First-principles data

crystal; symmetry; functional; calculated minimum vertical gap between the valence and conduction bands [eV]
LiAlO2; P63mc, no. 186; DFT (r2SCAN); 7.42
LiAuAs2I8; P-1, no. 2; hybrid DFT (HSE06); 2.29